Computed values

| compound | space group | case | method | remark | result |
|---|---|---|---|---|---|
| TiCrN2 | P4/mmm | +1.2% biaxial strain in the (110) plane | optB86b-vdW | - | D(E) averaged from about 0.2 eV below to about 0.2 eV above EF 0.376 states/eV per atom; ⟨vF⟩ 5.082 10⁵ m/s; near-EF spin polarization -6.27 %; largest local magnetic moment (spin contribution) 2.332 μB |
| ordered Zr0.5Ti0.5 | Pm-3m | - | LDA | - | D(E) averaged from about 0.2 eV below to about 0.2 eV above EF 2.165 states/eV per atom; ⟨vF⟩ 3.074 10⁵ m/s |
| Ga3PSb2 | P3m1 | +3% uniaxial strain along [11-20] | GGA-PBEsol | - | D(E) averaged from about 0.2 eV below to about 0.2 eV above EF 0.048 states/eV per atom; ΔE vs. the undeformed cell 5.660 meV per atom; stress along the uniaxial loading direction (positive for tension) 2.426 GPa |
| rock salt SiC | Fm-3m | - | r²SCAN+D3(BJ) | - | D(E) averaged from about 0.2 eV below to about 0.2 eV above EF 0.102 states/eV per atom |
| Ni2As2S3Se3 | R3 | - | r²SCAN+rVV10 | - | D(E) averaged from about 0.2 eV below to about 0.2 eV above EF 0.714 states/eV per atom |
| Mg2SmNd | Fm-3m | - | GGA-PBEsol | - | D(E) averaged from about 0.2 eV below to about 0.2 eV above EF 4.094 states/eV per atom; ⟨vF⟩ 0.766 10⁵ m/s; near-EF spin polarization 80.93 %; largest local magnetic moment (spin contribution) 5.805 μB |
| In2Ga | P-62m | - | LDA | doubtful | D(E) averaged from about 0.2 eV below to about 0.2 eV above EF 0.385 states/eV per atom |
| TaMoSe3Te | P3m1 | - | LDA | - | D(E) averaged from about 0.2 eV below to about 0.2 eV above EF 0.664 states/eV per atom |